Computed values

ordered Cs0.75Rb0.25Cl [Cmmm]; RPBE; electron effective mass m*: 0.38 m0
Rb2PbO3 [Cmcm]; LAK; electron effective mass m*: 0.47 m0
Cs2Pb2Cl3Br3 [Pmmm], uniaxial [010] strain of +2.4%; PBEsol; electron effective mass m*: 0.21 m0
rutile-type NiF2, (001)-plane biaxial strain: +1.6%; PBE; electron effective mass m*: 2.15 m0
BaPbSn2O6 (barium lead tin oxide) [Amm2], (001)-plane biaxial strain: -0.5%; PBE+D3(BJ); electron effective mass m*: 0.24 m0
α-CsPbI3 [Pm-3m]; PBE; electron effective mass m*: 0.18 m0
Cs2ZnBr4 [Pnma], +1% uniaxial strain along [010]; PBE; electron effective mass m*: 0.39 m0
ordered Mg0.75Cd0.25O [C2/m]; PBEsol; electron effective mass m*: 0.28 m0
LiBiO3 (lithium bismuth oxide) [R-3]; PBEsol; electron effective mass m*: 0.35 m0
InAlO3 (indium aluminum oxide) [R3m]; r²SCAN+rVV10; electron effective mass m*: 0.29 m0
B2NP [R3m]; PBE; electron effective mass m*: 0.41 m0
Al2PAs [R3m]; PBEsol; electron effective mass m*: 0.31 m0